Crystal	Symmetry	Case	Functional	Remark	Result	lab value
CsGeI3	P4/mbm	-	r²SCAN	-	directionally averaged hole effective mass (harmonic mean) 0.057 m_e	-
SiZr2TiO8	P-4m2, #115	-	r²SCAN	doubtful	directionally averaged hole effective mass (harmonic mean) 1.277 m_e	-
W2Mo2S3Se5	P3m1	+1.5% biaxial strain in the (0001) plane	rSCAN	-	directionally averaged hole effective mass (harmonic mean) 0.847 m_e	-
CSi5N8	I-4, #82	uniaxial strain ∥ [001]: -1.5%	PBEsol	doubtful	directionally averaged hole effective mass (harmonic mean) 1.465 m_e	-
NbScSr2O6	C2/c, #15	-	vdW-DF-cx	doubtful	directionally averaged hole effective mass (harmonic mean) 1.930 m_e	-
CsCl-type RbBr	Pm-3m	+2.25% uniaxial strain along [110], other dimensions held	PBEsol	-	directionally averaged hole effective mass (harmonic mean) 1.119 m_e; strain-induced change in total energy 1.209 meV/atom; uniaxial stress (+ tensile, − compressive) 0.606 GPa	-
paraelectric LN	-	under 12 GPa	PBEsol	-	directionally averaged hole effective mass (harmonic mean) 0.776 m_e	-
Al6GaPAs6	Imm2, #44	-	PBE	-	directionally averaged hole effective mass (harmonic mean) 0.251 m_e	-
WMoS4	P-6m2	-1% uniaxial strain along [11-20]	optB88-vdW	-	directionally averaged hole effective mass (harmonic mean) 0.744 m_e; strain-induced change in total energy 1.218 meV/atom; uniaxial stress (+ tensile, − compressive) -2.156 GPa	-
KLaZr2O6	Amm2	-	rVV10+U	-	directionally averaged hole effective mass (harmonic mean) 1.423 m_e	-
Ga2InY3N6	P3m1, #156	-	AM05	doubtful	directionally averaged hole effective mass (harmonic mean) 0.720 m_e	-
lithium scandate	I41/amd, #141	-	PBEsol	doubtful	directionally averaged hole effective mass (harmonic mean) 0.953 m_e	-
trigonal tellurium	P3121, #152	+1% biaxial strain parallel to (0001)	r²SCAN	-	directionally averaged hole effective mass (harmonic mean) 0.368 m_e; strain-induced change in total energy 0.343 meV/atom; average in-plane normal stress (+ tensile, − compressive) 0.148 GPa	unstrained Te (P3121): hole mass 0.19 m_e (density-of-states)
Zn3CdMg2O6	P3m1, #156	+1% biaxial strain parallel to (11-20)	PBE	-	directionally averaged hole effective mass (harmonic mean) 1.162 m_e; strain-induced change in total energy 1.653 meV/atom; average in-plane normal stress (+ tensile, − compressive) 2.705 GPa	-
Pb2Cs2Br3I3	Cmmm, #65	(010) in-plane biaxial strain of +1.5%, no out-of-plane cell relaxation	PBEsol	-	directionally averaged hole effective mass (harmonic mean) 0.164 m_e; strain-induced change in total energy 2.992 meV/atom; average in-plane normal stress (+ tensile, − compressive) 0.683 GPa	-
CuLi2ClBr2	P3m1, #156	-	LDA	doubtful	directionally averaged hole effective mass (harmonic mean) 1.885 m_e	-
AuAgO	Cmme, #67	-	r²SCAN	-	directionally averaged hole effective mass (harmonic mean) 0.393 m_e	-
WSSe	-	nanosheet	vdW-DF-C09	-	directionally averaged hole effective mass (harmonic mean) 0.465 m_e	-
Mg2GeSiN4	Pc	+3.6% uniaxial strain along [100], other dimensions held	PBEsol	-	directionally averaged hole effective mass (harmonic mean) 1.753 m_e; uniaxial stress (+ tensile, − compressive) 10.47 GPa	-
silicon dioxide	Ima2, #46	+1.5% biaxial strain parallel to (001)	PBE+D3	doubtful	directionally averaged hole effective mass (harmonic mean) 4.308 m_e	-
Cs2Ge2Cl3Br3	Cm, #8	[001]–[010] shear strain: +0.75%	LDA	doubtful: the gap is so narrow that the bands may be inverted	directionally averaged hole effective mass (harmonic mean) 0.029 m_e	-
In2Sc3BN6	P3m1, #156	-	PBEsol	-	directionally averaged hole effective mass (harmonic mean) 0.457 m_e	-
bismuth sodium titanate	C2/m, #12	-2% biaxial strain parallel to (100)	r²SCAN	doubtful	directionally averaged hole effective mass (harmonic mean) 1.994 m_e	-
scandium tantalate	P21, #4	-	mBJ	doubtful	directionally averaged hole effective mass (harmonic mean) 3.247 m_e	-